{"formula": "bare W(110)", "case": "reaction C6H6N* + NH3 → aniline + NH2* at a full inhibitor layer of aniline (bound by aniline → C6H6N* + ½ H2; 2.7 per nm²), 1.48 nm² cell", "xc": "r2SCAN+rVV10", "remark": "this method missed its lab check on layers' densities and losses", "ΔE‡ relative to the separated reactants [eV]": 0.31, "reaction energy to the adsorbed products, relative to the separated reactants [eV]": 0.26, "ΔE_rxn (separated reactants → separated products) [eV]": 1.60, "desorption energy of the gaseous by-product [eV]": 1.34}
{"formula": "OH-covered m-HfO2(-111) (terminal hydroxyls: 2.3 nm⁻², bridging hydroxyls: 2.3 nm⁻²)", "case": "reaction O-H* + Ru(tmm)(CO)3 → O-Ru(CO)3(tmm·H)* (Ru(tmm)(CO)3 = tricarbonyl(trimethylenemethane)ruthenium), slab cell with a surface area of 1.31 nm²", "xc": "optB88-vdW//r2SCAN+rVV10", "remark": "r2SCAN+rVV10 missed its lab check on barriers; a lower path may exist; the reference surface relaxed to a lower form; the surface rearranged as it relaxed", "ΔE‡ relative to the separated reactants [eV]": 0.32}